Ti cluster with 6 atoms on a free-standing MoS2 single layer containing V_S at one in 16 top S sites, unreacted on the surface
functional: r²SCAN+rVV10
remark: this method missed its lab check; rests on an intact structure that is metastable against reacting with the surface; the flat form isn't level
energy of the heaped or upright form less the flat-lying form: 0.09 eV